DFT results

Cs2Se15Zr10 (space group P321) was studied in r²SCAN, where its incompressibility equals 52 GPa. Within HSE, α-bismuth triborate is found to have a net magnetic moment μ of 0.00 Bohr magnetons per atom. IrMn11Se12 (space group C2/m) was studied in r²SCANh, where its ρ_calc equals 6.09 g/cm³ and its E_compound − E_competing phases equals 80 meV atom⁻¹. Within r²SCAN, Ir3Mn2Pd2 (space group I4/mmm) is found to have a ρ_calc of 14.92 g/cm³, an E_compound − E_competing phases of 52 meV atom⁻¹, an E_coh of 5.43 eV atom⁻¹ and a DOS at EF of 0.57 per eV per atom. As3CaIn2Nd (space group P3m1) was studied in r²SCAN, where its cell volume per atom equals 27.3 Å³/atom. Within r²SCAN, C6In4Ti9 (space group P-3m1) is found to have a ΔEf of -0.83 eV atom⁻¹. CoO7Sn3 (space group P-1) was studied in HSE, where its calculated minimum direct band gap equals 1.91 eV. The hydrogen interstitial (H(i)) in F2O3PY3Zn (space group P4/nmm) was studied in the study of a defect (r²SCAN, against HSE06's band edges), where its defect formation energy at mid-gap under the most favorable growth conditions equals 1.94 eV.